Calculated properties

* Mn₂Pt₅Cu (I4/mmm, no. 139): r2SCAN wavelength of the dip in reflectivity 480 nm, reflectance at the dip minimum 57 %
* C₄H₁₂N₂NiO₆S₂ (P2₁/c, no. 14): r2SCAN+rVV10 depth of the opposite-spin VBM below the overall VBM 0.48 eV, energy of the other spin channel's band edge above the conduction band minimum 2.43 eV
* alpha-PbO2 (Pbcn): r2SCAN C44 34.2 GPa, C55 53.8 GPa, C66 69.1 GPa
* Ra₃PuSe₇ (Imm2, no. 44): r2SCAN+rVV10 hull distance 23 meV per atom, E_coh 4.22 eV per atom, ρ 6.88 g cm⁻³, DFT+SOC formation energy -1.707 eV per atom
* Sr₂Ca₃Pd₄ (P2₁/c, no. 14): r2SCAN maximum ρλ over the transport axes 37.1 ×10⁻¹⁶ Ω m²
* Zr2P (Cmmm): r2SCAN minimum Zr–P interatomic distance 2.59 Å
* CrPd₁₂Sn₃ (P4/mmm, no. 123): r2SCAN Sn 5p PDOS per atom integrated over occupied states 2.4, occupied Sn 5p band center relative to the Fermi level -4.35 eV
* NaTi₂I₆ (C2, no. 5): r2SCAN+U+rVV10 b-axis hole effective mass 1.8 m0, hole mass 8° off the bc-plane normal 3.6 m0, hole mass 8° off the c-axis 15 m0